Simulation summary

According to HSE06 (partly with r²SCAN force constants) + T-matrix and Boltzmann transport, Ag_C in zinc-blende carborundum (1E20 defects/cc, defect charge +3, free-carrier scattering off) (remark: the same calculation in r2SCAN missed its lab check on dopants that give free carriers; from a small supercell, whose images affect the defect strongly) has a κL (300 K, defect mass perturbation only) of 206 W/(m K).

According to HSE06 (partly with r²SCAN force constants) + T-matrix and Boltzmann transport, Mg_In in ZnInGaO4 (IGZO) (R3m) (ordered host, defect charge +1, defect density 1E20/cm³, carrier scattering of phonons omitted, direction-averaged) (remark: the same calculation in r2SCAN missed its lab check on dopants that give free carriers; the defect's scattering is probably a little low; the real, disordered material conducts heat much less well) has a phonon thermal conductivity at 300 K with defect-induced force-constant changes but no mass difference of 19.5 W/(m K).

At the r²SCAN + T-matrix and Boltzmann transport level, Si_Al in α-aluminum(III) oxide (R-3c) (1E20 defects/cc, defect charge -1, free-carrier scattering off) (remark: this method missed its lab check on dopants that give free carriers; the defect's scattering is probably a little low) shows a 300 K lattice thermal conductivity k⊥c of 28.4 W/(m K) and a κph(300 K) along c of 28.5 W/(m K).

At the HSE06 (partly with r²SCAN force constants) + T-matrix and Boltzmann transport level, W_Ga in GaN (gallium mononitride) (defects of charge +3 at 1×10²⁰ cm⁻³, no scattering by free electrons or holes, mean over crystal directions) (remark: the same calculation in r2SCAN missed its lab check on dopants that give free carriers; the defect's scattering is probably a little low; from a small supercell, whose images affect the defect strongly) shows a phonon thermal conductivity at 300 K with defect-induced force-constant changes but no mass difference of 130 W/(m K).